Simulation summary

At the r2SCAN level, Cd3GeS3Te (space group Amm2) (-4.5% biaxial strain in the (001) plane, other dimensions held) (remark: doubtful: two programs disagree under PBEsol) shows an energy difference ΔE with respect to the unstrained lattice of 39.34 meV/atom.
According to PBEsol, PbCd2STe2 (space group Imm2) (+1.5% biaxial strain in the (001) plane) has an energy difference ΔE with respect to the unstrained lattice of 1.287 meV/atom and a mean in-plane stress σ∥ (positive = tensile) of 0.405 GPa.